Q: What does harmonic transition-state theory on rev-vdW-DF2 give for the reaction of adsorbed H₂O with adsorbed oxygen to form 2 adsorbed OH on Rh(111) carrying 11.9 preadsorbed O atoms per nm² (A = 1.01 nm²) (remark: this method missed its lab check on clean surfaces' barriers; the layer rearranges into a higher form than its reference, and a lower one may exist)?
A: The log10(kf/s⁻¹) at 200 °C, per site at unit coverages is 4.9, the log10(kf/s⁻¹) at 300 °C, per site at unit coverages is 6.3, the log10(kf/s⁻¹) at 400 °C, per site at unit coverages is 7.3 and the log₁₀(k_−1/s⁻¹), reverse step, per site with θ = 1 for each reacting adsorbate, T = 300 °C is 13.1.

Q: What does harmonic transition-state theory on RPBE//rev-vdW-DF2 give for MoO₂F₂* → MoO₂F* + F* on Mo(110) precovered with 7.1 CH₃/nm² (A = 1.12 nm²) (remark: the barrier may be too high, as the path starts above the reactants' lowest state; the saddle has no imaginary mode on a rigid slab; may be too fast, as any rise to the separated fragments isn't counted)?
A: The log10(k1/s⁻¹), forward step, T = 200 °C is 1.9, the log10(k1/s⁻¹), forward step, T = 300 °C is 3.8, the log10(k1/s⁻¹), forward step, T = 400 °C is 5.2 and the log10 of the reactive sticking coefficient at 300 °C, neglecting site blocking by the layer is -8.2.

Q: What does harmonic transition-state theory on rev-vdW-DF2 give for the reaction Ru(dmpd)2* → Ru(dmpd)* + dmpd* on Ru(0001) precovered with 3.8 NH per nm² (1.59 nm² cell, dmpd: 2,4-dimethylpentadienyl) (remark: this method missed its lab check on clean surfaces' barriers; the path may rise further; only an estimate, as no saddle converged; may be too fast, as any rise to the separated fragments isn't counted)?
A: The log10(k1/s⁻¹), forward step, T = 200 °C is 8.5, the log10(k1/s⁻¹), forward step, T = 300 °C is 9.1 and the log10(k1/s⁻¹), forward step, T = 400 °C is 9.6.

Task: estimate the harmonic transition-state theory on r2SCAN+rVV10//rev-vdW-DF2 result for Ir(acac)(CO)₂(a) → Ir(CH₃C(O)CC(CH₃)O)(CO)₂(a) + H(a) over Ir(111) with 15.5 nm⁻² of preadsorbed Zn (1.61 nm² cell, acac: acetylacetonate) (remark: the same calculation in rev-vdW-DF2 missed its lab check on clean surfaces' barriers; may be too fast, as any rise to the separated fragments isn't counted).
Answer: log10(k1/s⁻¹), forward step, T = 200 °C -14.0, log10(k1/s⁻¹), forward step, T = 300 °C -9.5, log10(k1/s⁻¹), forward step, T = 400 °C -6.2 and log10 of the probability of reaction per surface impingement from the gas at 300 °C -17.7

Q: What does harmonic transition-state theory on optB88-vdW//rev-vdW-DF2 give for the reaction AlF* + H* → Al* + HF* on Al-terminated NiAl(100) (remark: the same calculation in rev-vdW-DF2 missed its lab check on barriers; freeing the products takes more than this barrier; a much lower path may exist; probably too high; only an estimate, as no saddle converged; a reactant or product has no intact minimum)?
A: The log10(kf/s⁻¹) at 200 °C, per site at unit coverages is -10.0, the log10(kf/s⁻¹) at 300 °C, per site at unit coverages is -6.0 and the log10(kf/s⁻¹) at 400 °C, per site at unit coverages is -3.1.